Computed values

1. amorphous HfO$_2$ with 6.7 OH/nm², reaction Hf(NMe2)4 → HfC8H24N4(H)* (in which the surface's O-H bond parts, with what it took from the surface in brackets; Hf(NMe2)4 = tetrakis(dimethylamido)hafnium) at a full inhibitor layer of benzenethiol (bound by PhSH + OH* → C6H5S* + H2O; 4.2 per nm²), less one molecule per cell,, slab cell with a surface area of 1.19 nm²: rev-vdW-DF2//r2SCAN+rVV10 (remark: not checked against measurements; an unconfirmed saddle; one patch of a glass that a learned potential made) ΔE‡ relative to the separated reactants -0.54 eV, activation energy from the adsorbed state 0.19 eV, E$_{TS}$(inhibited) − E$_{TS}$(uninhibited), each at its best site 1.33 eV
2. polar orthorhombic (Pca21) HfO2 with Al on 6.25% of the cation sites, compensating vacancies on 1.56% of the O sites and uncompensated vacancies on 3.12% of the O sites, stress-free, one quasi-random Hf30Al2O61 cell: r2SCAN+rVV10 calculated density 10.174 g/cm³, effective IR-active phonon frequency 310 cm⁻¹
3. gas-phase dissociative ionization e⁻ + Ti(OEt) → Ti + OEt⁺ (rearranged) + 2 e⁻: PBE0-D3(BJ)//ωB97X-D3(BJ) (remark: not checked against measurements; a ground state's spin is unsure) reaction threshold energy from thermochemistry at 0 K 10.50 eV
4. formation of [Sn(C$_2$H$_3$O$_2$)(OH)$_3$(H$_2$O)$_2$] and H$_2$O from [Sn(OH)$_4$(H$_2$O)$_2$] and C$_2$H$_4$O$_2$ in aqueous solution, ligand, in any protonation state: acetate: ωB97M-V/SMD//B3LYP-D4 with 12 explicit outer waters plus a DLPNO-CCSD(T) correction found without them (remark: not checked against measurements, and ωB97M-V/SMD's mean absolute error on binding constants is 1.8 log units) log K at 25 °C 3.9